Ti3Cu4Si2 (P-62m) (on the lattice of Ti3Cu4Ge2) was studied in vdW-DF3-opt1, where its calculated E_gap equals 0.00 eV.
ZnNiPtHf (F-43m) (under biaxial strain of +2% in the (111) plane, other dimensions fixed) was studied in HSE12+SOC, where its calculated E_gap equals 0.00 eV.